Calculated properties

According to PBEsol+DMFT, a (111) film of Cr2Pt6B (with a thickness of about 14 Å, orientation given in the ordered crystal's own axes) has a largest screened d-shell local moment in the paramagnetic phase of 4.322 μ_B and a largest instantaneous d-shell moment m_inst of 4.413 μ_B.